{"formula": "clean W(110)", "case": "tetrakis(dimethylamido)hafnium adsorbed on a full inhibitor layer of 1-hexyne (bound by BuCCH → C6H9* + ½ H2; 5.4 per nm²), lateral cell area: 1.48 nm²", "xc": "transition-state theory on optB88-vdW//r2SCAN+rVV10", "remark": "not checked against measurements; with estimated vibrations", "log10 of the molecular desorption rate constant in s⁻¹ at 150 °C": 10.3, "log10 of the molecular desorption rate constant in s⁻¹ at 250 °C": 12.0}
{"formula": "amorphous SiO2 with 4.1 OH/nm²", "case": "trimethylindium adsorbed on a full inhibitor layer of (dimethylamino)trimethylsilane (bound by SiMe3(NMe2) + H* → SiC3H9* + C2H7N; 2.8 per nm²), lateral cell area: 1.45 nm²", "xc": "transition-state theory on rev-vdW-DF2//r2SCAN+rVV10", "remark": "not checked against measurements; one patch of a glass that a learned potential made; the slab has a lower form; with estimated vibrations", "log10 of the molecular desorption rate constant in s⁻¹ at 150 °C": 12.5}
{"formula": "a-Si3N4 surface bearing 4.3 NH2 groups and 4.3 NH groups per nm²", "case": "H2O adsorbed on a full inhibitor layer of trichloro(propyl)silane (bound by Si(nPr)Cl3 + H* → SiC3H7Cl2* + HCl; 2.6 per nm²), lateral cell area: 1.16 nm²", "xc": "transition-state theory on rev-vdW-DF2//r2SCAN+rVV10", "remark": "r2SCAN+rVV10 missed its lab check on layers' densities and losses; one patch of a glass that a learned potential made; the slab has a lower form", "log10 of the molecular desorption rate constant in s⁻¹ at 150 °C": 12.7}
{"formula": "bare Cu(111)", "case": "tetrakis(dimethylamido)hafnium adsorbed on a full inhibitor layer of methanesulfonic acid (bound by MeSO3H → CH3SO3* + ½ H2; 5.4 per nm²), 1.48 nm² cell", "xc": "transition-state theory on r2SCAN+rVV10", "remark": "not checked against measurements; the reference layer relaxed to a lower form; with estimated vibrations", "log10 of the molecular desorption rate constant in s⁻¹ at 150 °C": 12.8}